Computed values

According to r2SCAN, the H_O centre in a-In2O3 computed in 150-atom cells (charge state +1, H bonded to two In atoms (1.76 and 2.39 Å), closest O 2.52 Å away from H) (remark: a learned potential made the glass; this method's wavenumbers just missed their lab check) has an ω_max of H (harmonic) of 1639 1/cm and a H Bader charge of -0.41 e.

At the r2SCAN level, an O vacancy holding one H in amorphous In-Sn oxide (In:Sn = 1:1) (charge +1, with H bonded to Sn at 1.79 Å, In at 1.92 Å, In at 2.38 Å, and 2.57 Å from the nearest O) (remark: a learned potential made the glass; this method's wavenumbers just missed their lab check) shows an ω_max of H (harmonic) of 1762 1/cm and a H Bader charge of -0.45 e.

At the r2SCAN level, a-Sn-Zn-O (Sn:Zn = 2:1) containing an H_i defect (q = -1, d(H–Sn) = 1.68 Å, d_min(H···O) = 2.15 Å) (remark: a learned potential made the glass; this method's wavenumbers just missed their lab check) shows an ω_max of H (harmonic) of 1996 1/cm and a H Bader charge of -0.31 e.

At the r2SCAN level, a-In-Si-O (In:Si = 14:1) containing an H_i defect (charge state -1, H bonded to two In atoms (1.86 and 1.90 Å), closest O 2.31 Å away from H) (remark: a learned potential made the glass; this method's wavenumbers just missed their lab check) shows an ω_max of H (harmonic) of 1478 1/cm and a H Bader charge of -0.43 e.